DFT results

DFT (r2SCAN) gives V$_6$InSb in Pm$\bar{3}$, no. 200 a magnetic moment of 0.00 μB/atom. DFT (r2SCAN) predicts that Y$_2$MgCo$_5$Ni$_4$ in R3m, no. 160 (remark: the magnetic order is undecided) has a magnetic moment of 0.73 μB/atom. r²SCAN+rVV10 predicts that CoTi$_2$Te$_5$ in P2$_1$/m, no. 11 (remark: the magnetic order is undecided) has a magnetic moment of 0.00 μB/atom. r²SCAN+rVV10 gives 2H-NbSe2 in P63/mmc (remark: the magnetic order is undecided) a magnetic moment of 0.29 μB/atom.